First-principles data

Formula; Symmetry; Case; Theory; Result
HfGeSi4N8; I-4; -; DFT (PBEsol); "lattice constant a 6.738 Å; lattice constant c 6.600 Å"
Hf3SSe5; P3m1; -; r2SCAN+D3(BJ); "lattice constant a 3.731 Å; lattice constant c 18.46 Å"
niobium sulfide (NbS₂); -; free-standing 2D crystal; DFT (PBEsol); "lattice constant a 3.301 Å; height between the outermost atoms 3.116 Å"
chromium manganese telluride (CrMnTe₂); P4/mmm; -; DFT (PBE); "lattice constant a 4.046 Å; lattice constant c 5.727 Å; density 6.414 g/cm³; mean distance to the nearest neighbour 2.861 Å; shortest distance between two atoms 2.861 Å"
ordered AlAs₀.₈₇₅Sb₀.₁₂₅; C2; substitutional Zn on the Al site (site 2 of 4), 1 of 16 replaced; r2SCAN meta-GGA; "lattice constant a 12.80 Å; lattice constant b 5.739 Å; lattice constant c 11.48 Å; mean distance from the doped site to its 4 nearest neighbours 2.491 Å; change in volume per atom -0.159 %"
As₃Ga₆PSb₂; P1; -; DFT (PBE); "lattice constant a 4.152 Å; lattice constant b 7.191 Å; lattice constant c 10.97 Å"
ordered W₀.₅Mo₀.₅O₃; P4/n; substitutional N on the O site (next to 1 Mo), 4.17% N substitution; DFT (PBEsol); "lattice constant a 5.232 Å; lattice constant c 7.927 Å; mean distance from the doped site to its nearest neighbour 1.749 Å; change in volume per atom 0.658 %"
C₅GeSn₆; P3m1; substitutional Al on the Sn site (site 2 of 6), 1 of 18 replaced; r2SCAN meta-GGA; "lattice constant a 3.634 Å; lattice constant c 18.34 Å; mean distance from the doped site to its nearest neighbour 1.941 Å; change in volume per atom -1.739 %"
In3GaAs2Sb2; Pm; Se substituting for As (5-fold site), 1 in 8; DFT (PBEsol); "lattice constant a 6.204 Å; lattice constant b 5.649 Å; lattice constant c 6.232 Å; mean distance from the doped site to its 5 nearest neighbours 2.879 Å; change in volume per atom 0.419 %"
ordered W₀.₂Mo₀.₈C; Amm2; -; DFT (PBEsol); "lattice constant a 2.810 Å; lattice constant b 14.47 Å; lattice constant c 5.009 Å"
C₂Mo₃N₂Nb; P3m1; substitutional O on the N site (next to 3 Mo and 3 Nb), +1.2% (0001) epitaxial strain, dopant fraction 1/8; DFT (PBE); "lattice constant a 2.945 Å; lattice constant c 11.42 Å; mean distance from the doped site to its 6 nearest neighbours 2.274 Å; change in volume per atom 0.189 %"
LiTi2O4; I41/amd; Na substituting for Li, 1 in 4; DFT (PBE); "lattice constant a 6.021 Å; lattice constant c 8.525 Å; mean distance from the doped site to its 4 nearest neighbours 2.131 Å; change in volume per atom 2.477 %"